First-principles data

compound; system; theory; remark; result
W(110) (clean surface); "reaction C4H7O* + H2 → butanal + H* at a full inhibitor layer of butanal (bound by butanal → C4H7O* + ½ H2; 4.0 per nm²), simulation cell cross-section 1.48 nm²"; RPBE//r²SCAN+rVV10; "r2SCAN+rVV10 missed its lab check on layers' densities and losses; a lower path may exist; the saddle may be that of another motion"; "activation energy from the adsorbed state 1.33 eV; transition-state energy relative to the separated reactants 1.45 eV"
gaseous TiH3⁻; anion of: titanium trihydride; ωB97M-V//ωB97X-D3(BJ); -; ground-state spin multiplicity (2S + 1) 3